1. SbPS4 (C2221), Bi substituting for Sb, 1 in 8: HISS+SOC theoretical largest energy gap near the Fermi level 2.611 eV, theoretical energy of the lowest unoccupied state relative to the highest occupied state 2.611 eV
2. Au6 Ga1 Zn8 (R-3), (0001) surface plane, film thickness 10.7 Å: r2SCAN+SOC WF 4.36 eV
3. Au1 C1 Nb2 (P63/mmc), germanium replacing carbon, 1-in-8 replacement: DFT (r2SCAN) D(E) averaged from about 0.4 eV below to about 0.4 eV above EF 0.575 states/eV per atom
4. Ag1 Au1 K2 O4 (Pm), copper replacing silver, 1-in-4 replacement: MACE-MPA-0 (machine-learned potential) energy of substitution -1.24 eV
5. Mg2 N4 Sr1 W1 (Pmn21), neutral vacant nitrogen site (3-fold site), relative to the pure elements, supercell of 32 atoms: hybrid DFT (HSE06) (remark: doubtful: it includes the strain energy of another functional's geometry) ΔEf 3.65 eV
6. Ga3 Sr2 (C2/c), aluminum replacing gallium (site 3 of 3), 1-in-18 replacement: MACE-MPA-0 (machine-learned potential) energy of substitution 0.47 eV
7. Ti3 W2 Zn1 (P4/mmm), (110) surface plane, film thickness 6.7 Å: DFT (PBEsol) WF 4.69 eV
8. Si3C2Sn (P3m1), P substituting for C (site 2 of 4), 1 in 12: DFT (r2SCAN) D(E) averaged from about 0.4 eV below to about 0.4 eV above EF 0.091 states/eV per atom